Ir/Ir(111), single adatom at an A-type step with alternating Ir and Ni edge atoms
functional: DFT-PBEsol
remark: the same calculation in r2SCAN+rVV10 missed its lab check on metal adatoms; the adatom is metastable, as it's lower once it enters or rearranges the surface; the added element's arrangement is assumed
E_ads(step foot) relative to the gas-phase atom (negative = exothermic): -7.608 eV

lone copper adatom at a B step on Cu(111) whose edge has ruthenium in every second site
functional: RPBE
remark: the same calculation in r2SCAN+rVV10 missed its lab check on metal adatoms; the added element's arrangement is assumed
E_ads(step foot) relative to the gas-phase atom (negative = exothermic): -2.951 eV

single Ru adatom at an Zn-decorated B step of Ru(0001) (triangular microfacet, Zn in every third edge site)
functional: r²SCAN+rVV10
remark: this method missed its lab check on metal adatoms; the program warned about an electronic state; functionals disagree on its spin; the slab's magnetism may be an artefact; the added element's arrangement is assumed
E_ads(step foot) relative to the gas-phase atom (negative = exothermic): -5.805 eV

a single Rh adatom at an A step (with a square microfacet), with Al in every second site of its edge, of Rh(111)
functional: DFT-PBEsol
remark: the same calculation in r2SCAN+rVV10 missed its lab check on metal adatoms; the added element's arrangement is assumed
E_ads(step foot) relative to the gas-phase atom (negative = exothermic): -6.371 eV